DFT results

amorphous Mo48N12O40, melt-quenched by r2SCAN on PBEsol geometries (remark: a learned potential made the glass) → density of states at the Fermi level 0.40 states/(eV atom)
hexagonal Ru (P63/mmc), substrate-free layer, 0.68 nm thick, parallel to the (11-20) plane, 5 atomic layers, with 5 H atoms/nm² adsorbed in an ordered layer on the top face by PBEsol on rescaled r2SCAN geometries (remark: functionals differ widely on its moments) → Fermi-level DOS normalized per conductor atom 1.45 states/(eV atom)
Ru48Si12O40 (amorphous), melt-quenched by LDA on PBEsol geometries (remark: its elements have begun to separate, so it may depend on the cell's size; not fully relaxed; a learned potential made the glass) → density of states at the Fermi level 0.57 states/(eV atom)
Os2Al3 (I4/mmm), free-standing 0.75 nm diameter [100] nanowire, 10 atoms per repeat, as Al6Os4 by PBEsol on rescaled r2SCAN geometries (remark: functionals differ widely on its moments) → density of states at the Fermi level 1.03 states/(eV atom)
Co (P63/mmc), free-standing 1.19 nm thick (0001) film, 6 atomic layers, with 9.6 H atoms/nm² adsorbed in an ordered layer on the top face by DFT (PBEsol) → Fermi-level DOS normalized per conductor atom 0.928 states/(eV atom)
cubic TiN (Fm-3m), substrate-free layer, 5.08 nm thick, parallel to the (100) plane, 24 atomic layers by r2SCAN meta-GGA → density of states at the Fermi level 0.404 states/(eV atom)
cubic AlOs (Pm-3m), substrate-free layer, 3.03 nm thick, parallel to the (111) plane, 35 atomic layers, both faces Al-terminated by PBEsol on rescaled r2SCAN geometries → density of states at the Fermi level 0.750 states/(eV atom)
Ta (Im-3m), randomly placed Ag atoms on Ta sites, 6.0 per 100 lattice sites by LDA on PBEsol geometries → density of states at the Fermi level 1.1 states/(eV atom)
orthorhombic ZrSi2 (Cmcm), substrate-free layer, 0.84 nm thick, parallel to the (110) plane, 14 atomic layers, both faces Si-terminated and cut 0.37 Å above the next Si layer by RPBE on rescaled r2SCAN geometries → density of states at the Fermi level 0.399 states/(eV atom)
orthorhombic HfSi2 (Cmcm), substrate-free layer, 3.89 nm thick, parallel to the (010) plane, 26 atomic layers, both faces Si-terminated and cut 2.10 Å above the next Hf layer by PBEsol + non-self-consistent spin-orbit coupling on rescaled r2SCAN geometries → density of states at the Fermi level 0.266 states/(eV atom)
tetragonal Pt2Si (I4/mmm), substrate-free layer, 0.7 nm thick, parallel to the (001) plane, 5 atomic layers, both faces Si-terminated by r2SCAN meta-GGA → density of states at the Fermi level 0.380 states/(eV atom)
tetragonal WSi2 (I4/mmm), substrate-free layer, 1.14 nm thick, parallel to the (110) plane, 5 atomic layers, with 5.6 H atoms/nm² adsorbed in an ordered layer on the top face by r2SCAN meta-GGA → Fermi-level DOS normalized per conductor atom 0.338 states/(eV atom)